Computed values

Within DFT (PBEsol), orthorhombic dibarium silicate (Pnma) is found to have a CBM effective mass of 0.56 m₀.
Within DFT (PBE), AlInSb2 (R3m) (under uniaxial strain of -3% in the [0001] direction) is found to have a CBM effective mass of 0.03 m₀.